According to DFT-r2SCAN, trigonal Ca₂F₆Sr (P-31m) has a static dielectric constant of 8.

At the MACE-MPA-0 (machine-learned potential) level, rhombohedral Lu₃O₁₂Sc₃Ta (R3) shows a transverse speed of sound in a polycrystal of 3.071 km/s and an elastic Debye temperature of 442.2 K.

At the DFT-r2SCAN level, SrCaHf2N4 (P4mm) (-0.8% biaxial strain in the (001) plane) shows an energy relative to the unstrained cell of 1.408 meV/atom and a mean in-plane stress, positive in tension of -1.754 GPa.

At the DFT-PBEsol level, hexagonal Li₃Zn (P-6m2) shows a formation energy of 0.0 eV/atom.